Computed values

* Y2CoTi2N5 [C2/m]: DFT (r2SCAN) largest atomic moment 1.77 μB, magnetisation 0.00 T, size of the spin polarisation at Fermi level 0.00 %, lead of parallel spins over the best other order -6 meV per magnetic atom
* Co2NbMoS6 [C2/m]: r2SCAN+rVV10 largest atomic moment 2.12 μB, magnetisation 0.01 T, size of the spin polarisation at Fermi level 13 %, lead of parallel spins over the best other order -39 meV per magnetic atom
* Mo3Mn3C [Fd-3m]: DFT (r2SCAN) largest atomic moment 3.09 μB, magnetisation 0.37 T, size of the spin polarisation at Fermi level 14 %
* magnesium manganese fluoride (MgMn₂F₆) [P4₂/mnm]: r2SCAN+U largest atomic moment 4.26 μB, magnetisation 0.00 T, lead of parallel spins over the best other order -7 meV per magnetic atom
* Cr2W2O9 [C2/c]: DFT (r2SCAN) largest atomic moment 2.27 μB, magnetisation 0.00 T, lead of parallel spins over the best other order -36 meV per magnetic atom
* Mn₂CrSbS₆ [C2/c]: r2SCAN+U+rVV10 (remark: the magnetic order is undecided) largest atomic moment 4.27 μB, magnetisation 0.17 T, size of the spin polarisation at Fermi level 100 %, lead of parallel spins over the best other order -10 meV per magnetic atom
* silver rhodium hafnium oxide (Ag₃RhHfO₅) [Cmcm]: DFT (r2SCAN) (remark: the magnetic order is undecided) largest atomic moment 0.43 μB, magnetisation 0.00 T, size of the spin polarisation at Fermi level 0.00 %, lead of parallel spins over the best other order -1 meV per magnetic atom
* intermetallic FeGa [P4/mmm]: DFT (r2SCAN) largest atomic moment 2.61 μB, magnetisation 0.00 T, size of the spin polarisation at Fermi level 0.00 %, lead of parallel spins over the best other order -134.2 meV per magnetic atom
* intermetallic CoNiIr₃In₂ [Cm]: DFT (r2SCAN) largest atomic moment 1.94 μB, magnetisation 0.33 T, size of the spin polarisation at Fermi level 29 %, lead of parallel spins over the best other order 29 meV per magnetic atom
* MnFe(PO₄)₂ [Pmc2₁]: r2SCAN+U largest atomic moment 3.98 μB, magnetisation 0.00 T, lead of parallel spins over the best other order -32 meV per magnetic atom
* Sr₈Co₃MnGa₄As₄O₁₂ [P4̄2m]: DFT (r2SCAN) (remark: the magnetic order is undecided) largest atomic moment 3.27 μB, magnetisation 0.05 T, size of the spin polarisation at Fermi level 29 %
* cesium thallium manganese chloride (CsTlMnCl₆) [F4̄3m]: hybrid DFT (HSE06) largest atomic moment 4.47 μB, magnetisation 0.00 T, lead of parallel spins over the best other order -30 meV per magnetic atom
* intermetallic Zr₃NbFe₈ [P4̄m2]: r2SCAN+rVV10 largest atomic moment 2.49 μB, magnetisation 0.99 T, size of the spin polarisation at Fermi level 15 %, lead of parallel spins over the best other order 114 meV per magnetic atom
* lanthanum nickel selenide (La₂Ni₂Se₅) [Pbam]: r2SCAN+rVV10 largest atomic moment 1.01 μB, magnetisation 0.00 T, size of the spin polarisation at Fermi level 0.00 %, lead of parallel spins over the best other order -40 meV per magnetic atom
* AgZn₂(PO₄)₂ [I4cm]: DFT (r2SCAN) largest atomic moment 0.41 μB, magnetisation 0.00 T, lead of parallel spins over the best other order -62 meV per magnetic atom
* Mg2MnAl3 [R-3m]: DFT (r2SCAN) largest atomic moment 3.04 μB, magnetisation 0.00 T, size of the spin polarisation at Fermi level 0.00 %, lead of parallel spins over the best other order -83 meV per magnetic atom
* MnSi₂B₂O₈ [Pnma]: r2SCAN+U (remark: the magnetic order is undecided) largest atomic moment 4.37 μB, magnetisation 0.00 T, lead of parallel spins over the best other order 0.0 meV per magnetic atom
* Cu2MnHfS4 [Pc]: r2SCAN+rVV10 largest atomic moment 4.17 μB, magnetisation 0.00 T, lead of parallel spins over the best other order -52.2 meV per magnetic atom
* PrYCr4Si4 [P4/mmm]: DFT (r2SCAN) (remark: 4f moments left out) largest atomic moment 2.98 μB, magnetisation 0.00 T, size of the spin polarisation at Fermi level 0.00 %, lead of parallel spins over the best other order -309.8 meV per magnetic atom
* niobium tungsten manganese germanide (Nb₇WMn₄Ge₂) [Pmm2]: DFT (r2SCAN) largest atomic moment 2.90 μB, magnetisation 0.00 T, size of the spin polarisation at Fermi level 0.00 %, lead of parallel spins over the best other order -95 meV per magnetic atom
* Fe6Zn [C2/m]: DFT (r2SCAN) largest atomic moment 2.78 μB, magnetisation 2.16 T, size of the spin polarisation at Fermi level 43 %, lead of parallel spins over the best other order 98 meV per magnetic atom
* magnesium vanadium oxide (Mg₂VO₄) [Imma]: DFT (r2SCAN) largest atomic moment 0.76 μB, magnetisation 0.00 T, lead of parallel spins over the best other order -15 meV per magnetic atom
* Ba₇Ir₂O₁₂(O₂) [C2]: DFT (r2SCAN) largest atomic moment 1.14 μB, magnetisation 0.00 T, lead of parallel spins over the best other order -25.8 meV per magnetic atom
* zinc cobalt manganese oxide (ZnCo₂MnO₄) [I4̄2m]: r2SCAN+U largest atomic moment 3.96 μB, magnetisation 0.12 T, lead of parallel spins over the best other order -107 meV per magnetic atom
* intermetallic Y₆Fe₃Ni [R3̄m]: DFT (r2SCAN) largest atomic moment 1.89 μB, magnetisation 0.00 T, size of the spin polarisation at Fermi level 0.00 %, lead of parallel spins over the best other order -37 meV per magnetic atom
* MgNb [R-3m]: DFT (r2SCAN) (remark: the magnetic order is undecided) largest atomic moment 0.15 μB, magnetisation 0.07 T, size of the spin polarisation at Fermi level 5 %, lead of parallel spins over the best other order 2 meV per magnetic atom
* SrMnO₂(SO₄) [P2₁/m]: r2SCAN+U largest atomic moment 2.50 μB, magnetisation 0.00 T, lead of parallel spins over the best other order -5 meV per magnetic atom
* LaNi2Pt3 [P6/mmm]: DFT (r2SCAN) (remark: the magnetic order is undecided) largest atomic moment 0.39 μB, magnetisation 0.00 T, size of the spin polarisation at Fermi level 0.00 %, lead of parallel spins over the best other order -2 meV per magnetic atom
* cesium nickel fluoride (Cs₂Ni₃F₈) [C2/m]: r2SCAN+U (remark: the magnetic order is undecided) largest atomic moment 1.75 μB, magnetisation 0.10 T, lead of parallel spins over the best other order 0.0 meV per magnetic atom
* lanthanum bismuth palladium sulfide (LaBiPdS₅) [Pmmn]: r2SCAN+rVV10 largest atomic moment 0.72 μB, magnetisation 0.00 T, lead of parallel spins over the best other order -20 meV per magnetic atom
* manganese iron antimonide (Mn₄Fe₃Sb₃) [P3̄m1]: r2SCAN+rVV10 (remark: the magnetic order is undecided) largest atomic moment 3.91 μB, magnetisation 0.28 T, size of the spin polarisation at Fermi level 46 %, lead of parallel spins over the best other order 0.0 meV per magnetic atom
* CuSc3O6 [Ia-3]: DFT (r2SCAN) largest atomic moment 1.00 μB, magnetisation 0.00 T, lead of parallel spins over the best other order -9 meV per magnetic atom